Simulation summary

Q: What does r2SCAN give for MgHgZnSe3 [Imm2]?
A: The directionally averaged hole effective mass (harmonic mean) is 0.297 m_0.

Task: estimate the vdW-DF-C09 result for ordered CdS0.8Se0.2 [I4/m] (-2% uniaxial deformation along [001]).
Answer: strain-induced change in total energy 3.709 meV atom⁻¹ and uniaxial stress σ (positive in tension) -2.996 GPa

Task: estimate the OFR2 result for Co3Ni4 [R3] ([1-100], [0001] shear strain component = +3%).
Answer: net magnetic moment μ 1.1 Bohr magnetons per atom

Q: What does r2SCAN give for Be2NiPdO6 [R3] (remark: doubtful)?
A: The directionally averaged hole effective mass (harmonic mean) is 2.785 m_0.

Q: What does HSE06 give for YTiZrIr2 [I-4m2]?
A: The ΔHf is -0.9 eV per atom.

Q: What does HSE06 give for 2H-WSe2 ([11-20], [1-100] shear strain component = +1.12%)?
A: The computed direct band gap is 1.929 eV.
As measured, unstrained WSe2 (2H, P63/mmc) has a smallest direct gap of 1.71 eV (77 K, A exciton transition energy, exciton binding not added).

Task: estimate the GAM result for MgBr2 [I-42d] (remark: doubtful).
Answer: directionally averaged hole effective mass (harmonic mean) 4.165 m_0

Q: What does rev-vdW-DF2 give for HfTe2 [P63mc]?
A: The cell volume per atom is 30 A^3/atom.